{"formula": "PbZnSe2", "sg": "Pmn21", "xc": "PBEsol", "bulk modulus [GPa]": 26}